Calculated properties

Within r²SCAN, the (11-1) As1 Ge2 P3 Zn2 surface (C2, No. 5) is found to have a surface energy γ of 0.8 J m⁻².
the (111) Ga1 Ir1 Li2 surface (F-43m, No. 216) was studied in r²SCAN, where its surface energy γ equals 0.9 J m⁻².
Within r²SCAN, Ca1 F6 Ge1 (R-3, No. 148) is found to have a shear modulus of 18 GPa and an E of 36 GPa.
Within r²SCAN, the (10-10) Nb1 Ni15 Si24 surface (P3m1, No. 156) (no spin) is found to have a surface energy γ of 1.4 J m⁻².
La2Ni3Ga5 (Ibam) was studied in r²SCAN, where its D_calc equals 7.48 g/cc, its decomposition energy ΔEd (compound minus competing phases) equals 18 meV atom⁻¹, its cohesive energy (E_coh) equals 4.22 eV atom⁻¹ and its density of states at the Fermi level equals 0.47 per eV per atom.
Within r²SCAN, interstitial B in Zr3Cu4Ge6 (I4/mmm) is found to have a binding energy of a single interstitial B atom of -2.06 eV, a ΔV on adding one B atom of 4.8 Å³ and a change in the cell's net magnetic moment due to a single boron interstitial of 0.00 μ_B.
the (41-50) La3 Pd4 surface (R-3, No. 148) was studied in GGA-PBEsol, where its electron work function equals 3.0 eV.
CaZnBi2 (P4/nmm) was studied in r2SCAN+rVV10, where its bulk modulus K equals 42 GPa.
Within r²SCAN, the (10-2) As4 Nb2 O15 surface (P2₁, No. 4) is found to have a surface energy γ of 0.7 J m⁻².
The (100) facet of CoAl₂O₄ (cobalt(II) aluminate) (Fd-3m, No. 227) (atoms: relaxed in HSE06) was studied in HSE06, as a correction to r2SCAN+rVV10, where its HSE06-calculated ionization energy (IE) equals 5.80 eV and its electron affinity χ calculated with HSE06 equals 0.71 eV.
Within r²SCAN, the (001) Ca1 Cu2 In1 surface (Pmma, No. 51) (remark: on (001), C next to Ca, H to Ca and In) is found to have a CH₄ dissociation barrier relative to the adsorbed molecule at the r2SCAN level of 1.52 eV, a r²SCAN barrier height Eb for dissociative chemisorption of gaseous CH₄ of 1.413 eV and a r2SCAN TS energy for CH₄ dissociation relative to the gas-phase molecule and clean surface of 1.41 eV.
Within r2SCAN+rVV10, against HSE06's band edges, a C interstitial defect (Cᵢ) in Bi4 Cu3 La3 (I-43d, No. 220) is found to have a donor CTL below the CB minimum of 0.36 eV, an acceptor ionization energy ΔEA from the valence band edge of 0.46 eV and a depth ΔE of the deepest defect level from the closer of Ec and Ev of 0.18 eV.
Within r²SCAN, Ga1 Pt3 (P4/mbm, No. 127) is found to have a lowest energy change on exchanging the positions of two dissimilar atoms of 1.35 eV.
Within G₀W₀@r2SCAN, thortveitite-type cadmium diarsenate (C2/m, No. 12) is found to have a quasi-particle gap from single-shot GW of 4.42 eV.
Within r²SCAN, Fe3 Zn5 (Cmmm, No. 65) is found to have a shear modulus of 55 GPa and an E of 144 GPa.
Within r²SCAN, N2 Ti5 (C2/c, No. 15) is found to have a D_calc of 4.83 g/cc, a decomposition energy ΔEd (compound minus competing phases) of 30 meV atom⁻¹, a cohesive energy (E_coh) of 5.92 eV atom⁻¹ and a density of states at the Fermi level of 0.52 per eV per atom.